r2SCAN meta-GGA predicts that Hg substituting for Cd in Li2CdGeO4 (Pmn21) (1 in 4) has a lattice constant a of 6.692 Å, a unit-cell parameter b of 5.426 Å, a cell length c of 5.153 Å, a doped-site bond distance d_avg, averaged over the 4 nearest neighbours of 2.276 Å and a ΔV/V (per-atom volumes) of 0.493 %.